Nd2NiMnO6 (P21/c)
functional: r2SCAN+U
density: 7.23 g/cc
energy relative to the most stable decomposition products: -49 meV atom⁻¹

Na2ZrO3 (sodium zirconium oxide) (C2/c), (101) surface plane
functional: DFT (r2SCAN)
surface energy γ: 0.82 J/m²

wurtzstannite Cu2GeHgS4, phosphorus at an interstitial site
functional: the study of a defect (r2SCAN, against HSE06's band edges)
defect formation energy for a midgap Fermi level, minimized over the allowed atomic chemical potentials: 2.11 eV
interstitial formation energy at mid-gap (elemental reference): 2.04 eV

Fe3GeH4Li12O32P8 (P-1)
functional: r2SCAN+U
shear modulus μ: 39 GPa
modulus of elasticity in tension: 99 GPa

ErHgRbTe3 (Cmcm)
functional: hybrid DFT (HSE06)
remark: 4f levels left out
calculated band gap: 1.63 eV

GeLi2O5V (P4/nmm)
functional: r2SCAN+U
ΔE_f: -2.31 eV atom⁻¹

Ca15Sb16Sr8Ti (Cm)
functional: HSEsol
calculated band gap: 1.40 eV

O4SnZr (P2/c), elements: metals
functional: DFT (r2SCAN)
minimum swap energy ΔE_swap over pairs of unlike atoms: 0.05 eV

HfTi3 (20-21) surface (P6/mmm)
functional: r2SCAN+rVV10
surface energy γ: 2.35 J/m²

AsGa4Se3 (I4/mmm)
functional: r2SCAN+rVV10
ΔE_f: -0.36 eV atom⁻¹

Al31Ba16GaO64 (P1)
functional: DFT (r2SCAN)
cell volume per atom: 14.9 Å3/atom

GeSb4Se8 (F-43m)
functional: r2SCAN+rVV10
net magnetic moment μ: 0.00 Bohr magnetons per atom